Computed values

Task: estimate the SevenNet-0 (machine-learned potential) result for N-site P (P_{N}) (site 2 of 3) in Ga₆Al₂N₃As₅ in No. 1 (1 in 6).
Answer: energy of substitution -0.3 eV

Q: What does PET-MAD-S 1.6 (machine-learned potential) give for Au-site Ga (Ga_{Au}) (next to 4 In and 4 Sb) in Au₃In₃BiSb₂ in No. 156 (1 in 12)?
A: The energy of substitution is 0.7 eV.